First-principles data

r2SCAN predicts that Hg₃MgS₃Se (space group R3m) has a calculated E_LUMO − E_HOMO of 0.018 eV.
PBEsol predicts that a Sn_As center in AsCuGa₂Se₂ (space group I-4m2) (1 in 9) has a calculated E_LUMO − E_HOMO of 0.000 eV.
optB88-vdW gives a neutral Sn_Si center (site 5 of 7) in GeSi₇Sn₆ (space group Imm2) (28-atom cell) a calculated E_LUMO − E_HOMO of 0.000 eV.
PBEsol gives a neutral Va_P center (site 2 of 4) in Al₃Ga₃N₂P₄ (space group Pm) (24-atom cell) a calculated E_LUMO − E_HOMO of 0.000 eV.
HSE06 gives As₂In₈P₃Sb₃ (space group Cm) a calculated E_LUMO − E_HOMO of 0.023 eV.
HSE06 gives a neutral Pb_Se center in Pb₂SeTe (space group P4/nmm) (32-atom cell) a calculated E_LUMO − E_HOMO of 0.000 eV.
optB88-vdW gives a neutral Va_Cd center (next to 1 Se and 3 Te) in Cd₅SSeTe₃ (space group Cm) (30-atom cell) a calculated E_LUMO − E_HOMO of 0.000 eV.
HSE06 gives a Se_Cl center in cesium sodium bismuth chloride (Cs₂NaBiCl₆) (space group Fm-3m) (1 in 18) (remark: doubtful: the cell's symmetry or starting geometry may have kept it from a lower structure) a calculated E_LUMO − E_HOMO of 0.000 eV.
HSE06 gives a Ge_Mn center (next to 4 Co and 4 Mn) in Mn-Co-Al compound Mn₂CoAl (space group F-43m) (1 in 16) (remark: doubtful: the moment doesn't fit the electron count, so bands are partly filled on this k-mesh) a calculated E_LUMO − E_HOMO of 0.000 eV, a total spin moment per cell of 65.25 μ_B and a maximum site-projected spin moment of 3.825 μ_B.
r2SCAN gives a Ti_Al center (site 2 of 2) in indium aluminum arsenide (In₃AlAs₄) (space group Cm) (1 in 6) a calculated E_LUMO − E_HOMO of 0.194 eV.
HLE16 predicts that a Fe_Ti center in ordered inverse spinel Mg₂O₄Ti (1 in 4) has a calculated E_LUMO − E_HOMO of 0.000 eV.
PBEsol+D3(BJ) gives S substituting for P (site 3 of 4) in In5Ga2P4As3 (space group Cm) (1 in 12) a calculated E_LUMO − E_HOMO of 0.000 eV.
TASK gives a Sn_Te center in InSiTe₃ (space group P-31m) (1 in 18) a calculated E_LUMO − E_HOMO of 0.168 eV.
PBEsol gives a Mn_Si center (site 2 of 3) in Ge₁₃Si₃ (space group Cm) (1 in 12) (remark: doubtful: the moment doesn't fit the electron count, so bands are partly filled on this k-mesh) a calculated E_LUMO − E_HOMO of 0.000 eV.
MS0 predicts that orthorhombic perovskite BaO₃Pb has a calculated E_LUMO − E_HOMO of 0.000 eV.
PBE0 gives a Cu_Ti center in karrooite (MgO₅Ti₂) (12.5% Cu) a calculated E_LUMO − E_HOMO of 2.371 eV, a total spin moment per cell of 1 μ_B and a maximum site-projected spin moment of 0.744 μ_B.
r2SCAN predicts that P substituting for Te in Cd4S3Te (space group Cm) (1 in 4) has a calculated E_LUMO − E_HOMO of 0.000 eV.
evGW0@r2SCAN gives Rh substituting for Zn in ZnTe (space group F-43m) (1 in 16) a calculated E_LUMO − E_HOMO of 1.111 eV.
vdW-DF-cx predicts that a Ge_Te center in NiAs-type MgTe (space group P6₃/mmc) (4.17% Ge) has a calculated E_LUMO − E_HOMO of 0.218 eV.
rev-vdW-DF2 predicts that Mo₄S₅Se₃ (space group P3m1) has a calculated E_LUMO − E_HOMO of 0.092 eV.
PBEsol predicts that a Fe_Ga center in As₃GaIn₃Sb (space group P1) (1 in 4) (remark: doubtful: the moment doesn't fit the electron count, so bands are partly filled on this k-mesh) has a calculated E_LUMO − E_HOMO of 0.000 eV.
HSE06 gives Ge5S2SeTe2 (space group Cm) a calculated E_LUMO − E_HOMO of 0.072 eV.
HSE06 gives stannite Cu2CdGeSe4 (space group I-42m) a calculated E_LUMO − E_HOMO of 0.849 eV.
r2SCAN gives CCrHfN (space group Cm) a calculated E_LUMO − E_HOMO of 0.000 eV.